DFT results

* MgZn₃Se₄ [P-43m, No. 215], rhodium incorporated on the zinc sublattice, alloy with ordered site occupancies: DFT (r2SCAN) shortest Rh–Se separation, defect charge +2 2.40 angstrom, Rh off-site displacement, q = +2 0.02 angstrom, shortest Rh–Se separation, defect charge +1 2.45 angstrom, Rh off-site displacement, q = +1 0.02 angstrom, shortest Rh–Se separation, defect charge 0 2.52 angstrom, Rh off-site displacement, q = 0 0.01 angstrom
* monoclinic As2Se3 [P21/c], Rh on As's site, on the 4e site with 3 Se neighbours at a mean 2.42 Å: hybrid DFT (HSE06) shortest Rh–Se separation, defect charge +2 2.38 angstrom, Rh off-site displacement, q = +2 1.08 angstrom, shortest Rh–Se separation, defect charge 0 2.35 angstrom, Rh off-site displacement, q = 0 0.50 angstrom, shortest Rh–Se separation, defect charge -1 2.45 angstrom, Rh off-site displacement, q = -1 0.52 angstrom